[PBEsol] tetragonal YTaO4 [P-4m2, no. 115] (remark: doubtful): electron band mass = 0.65 mₑ
[PBE0@PBE] orthorhombic InAlPAs [Pmm2, no. 25]: calculated band-gap energy = 2.26 eV
[PBEsol] ordered Sn0.5Ge0.5Se, ultrathin sheet (remark: doubtful): EA = 3.76 eV
[LDA] orthorhombic TiTaNbN3 [Pmm2, no. 25], uniaxial [001] strain of +2%, laterally clamped: density of states within about 0.4 eV of the Fermi energy = 0.436 states/eV per atom
[PBE] α-GeTe [R3m], +1.5% biaxial strain in the (0001) plane (remark: without LO-TO splitting): highest Γ-point phonon frequency = 129 cm⁻¹ [experiment: unstrained GeTe (rhombohedral, R3m): highest zone-centre phonon 122 cm⁻¹ (A1 mode, Raman)]
[LDA] 33R-SiC [R3m], -3% uniaxial strain along [1-100]: electron band mass = 0.48 mₑ [experiment: unstrained SiC (phase not stated): electron mass 0.6 m_e (mean value)]
[PBE] orthorhombic ordered Sn0.5Ge0.5O2 [Cmmm, no. 65], shear strain of +0.75% between the [100] and [001] directions: E_strain = 0.250 meV per atom, shear stress = 0.929 GPa
[MACE-MPA-0 (machine-learned potential)] trigonal TiTa2V5C4 [P3m1, no. 156], (0001) biaxial strain, ε = -1.5%: volume = 11.7 Å³/atom